DFT results

- rubidium lutetium selenide (RbLuSe2) [R-3m], uniaxial strain ε = -3% along [0001]: DFT-PBE calculated band gap E_g 2.08 eV
- cubic perovskite CaSnO3 [Pm-3m], at 1.5 GPa: GLLB-SC (remark: doubtful) reciprocal of the direction-averaged inverse hole effective mass 1.298 mₑ
- HgSiO3 [C2/m], under an applied pressure of 4 GPa: DFT-PBE a 14.27 angstrom, b lattice parameter 2.813 angstrom, unit-cell parameter c 5.948 angstrom, ρ_calc 7.870 g/cm^3, average nearest-neighbor distance ⟨d_NN⟩ 1.837 angstrom, shortest Si–neighbor distance in the first coordination shell 1.711 angstrom
- Sb2Se2Te, 2D slab: MS2 (remark: doubtful) IP 5.53 eV